Simulation summary

| compound | space group | theory | remark | undoped carriers of each sign (600 K) [per cm³] | undoped carriers of each sign (900 K) [per cm³] |
|---|---|---|---|---|---|
| CuCd2InS4 | I-42m | r²SCAN+SOC | The undoped crystal's own electrons and holes change the coefficient by 10 μV/K or more up to 10¹⁸ per cm³ at 600 K and up to 10¹⁹ at 900 K, and the second set's often at heavier doping and lower temperature too. Those values, of which some even have their sign reversed, hang on the gap, and on giving electrons and holes the same relaxation time. r2SCAN usually makes a gap too narrow. HSE06 gives these bands a gap of 1.47 eV | 9.4e+16 | 1.4e+18 |